Computed values

Crystal	Space group	Case	Functional	Remark	Result
RbKOsO2F4	Cm	-	HSE06	doubtful: two programs disagree under PBEsol	mean nearest-neighbour distance 2.114 Å; unit cell dimension a 10.05 Å; cell length b 6.114 Å; cell parameter along the c axis 4.825 Å; mean bond length at the K site for 12-fold coordination 3.029 Å; mean bond length at the Rb site for 12-fold coordination 3.035 Å
InAuY	No. 157	-	LDA	-	DOS within ~0.4 eV of EF 0.447 states/eV per atom
eta-carbide-type Cu3Ti3O	-	Cu-site Fe (Fe_Cu) (6-fold site), 1 in 12	r²SCAN	-	unit cell dimension a 11.17 Å; average distance from the dopant site to its 6 nearest neighbors 2.442 Å; relative change in volume per atom 0.528 %
InGa3Al2As6	Pm	neutral Al vacancy (site 1 of 2), 48-atom cell	HSE06	-	calculated width of the largest electronic gap close to EF 1.087 eV; calculated E_gap (HOMO-LUMO) 0.000 eV
Ni12Sc2P7	No. 174	-	r²SCAN	-	DOS within ~0.4 eV of EF 0.509 states/eV per atom
alpha-uranium(VI) oxide	No. 164	(10-10) surface, 13.0 Å film	PBEsol	-	specific surface energy 0.67 J/m^2
RuCu2Al3	P4/mmm	(110) surface, 12.8 Å film	HSE12s	-	work function 4.68 eV
PbFCl-type NdSF	-	(100) surface, 5.8 Å film	HSE06	-	ionization energy 5.83 eV
RhGa4Al	I4/mcm	-	PBEsol	-	cell volume per atom 16.2 Å^3/atom
Ti2Si	No. 194	(10-10) surface, 3.8 Å film	LDA	-	work function 4.12 eV
InAlScYN4	No. 10	-	PBEsol	-	K0 198 GPa
CsCl-type FeCo	-	Co-site As (As_Co), 1 in 16	PET-OMat-S (machine-learned potential)	-	ΔE_sub 0.60 eV
Ag2SbS3	Imm2	(010) surface, 11.8 Å film	LDA	doubtful	work function 5.61 eV
SnCuZr	No. 186	-	MACE-MPA-0 (machine-learned potential)	-	K0 117 GPa
silver aluminate (AgAlO2)	No. 194	Al-site Fe (Fe_Al), 1 in 8	mTASK	-	total spin magnetic moment of the cell 5 μB; largest local spin magnetic moment μ_spin 4.274 μB
Y4SnC2Bi	No. 187	(11-20) surface, 5.4 Å film	HISS	-	calculated VBM–CBM gap 0.00 eV
TaNb2Mo3	Cmm2	V substituting for Ta, 1 in 4	r²SCAN	-	unit cell dimension a 3.193 Å; cell length b 4.584 Å; cell parameter along the c axis 13.54 Å; average distance from the dopant site to its 8 nearest neighbors 2.751 Å; relative change in volume per atom -1.123 %
MgCaSrPAs	No. 36	neutral Sr monovacancy (V_Sr), 60-atom cell	PBEsol+D3(BJ)	-	calculated width of the largest electronic gap close to EF 1.129 eV; calculated E_gap (HOMO-LUMO) 0.000 eV
Heusler GaNi2Zr	-	(110) surface, 10.7 Å film	HSE06	-	DOS within ~0.2 eV of EF 0.420 states/eV per atom
AlCo2Mn	No. 225	Co-site Au (Au_Co), 1 in 16	PBEsol	-	DOS within ~0.4 eV of EF 0.556 states/eV per atom; DOS spin polarization near EF 66.01 %; total spin magnetic moment of the cell 34.02 μB; largest local spin magnetic moment μ_spin 2.726 μB
Hf3Co2Si4	No. 12	neutral Co antisite on the Si site (Co_Si) (3-fold site), 27-atom cell, from the pure elements	SevenNet-0 (machine-learned potential)	-	E_form 0.32 eV
TcNa2I6	No. 148	-	BEEF-vdW	-	DOS within ~0.4 eV of EF 0.912 states/eV per atom
Pt2IrNb3	No. 123	(110) surface, 6.0 Å film	HISS	doubtful: it includes the strain energy of another functional's geometry	specific surface energy 2.92 J/m^2
Nb4N5	No. 87	N-site P (P_N) (4-fold site), 5% P	HSE06	-	DOS within ~0.4 eV of EF 0.191 states/eV per atom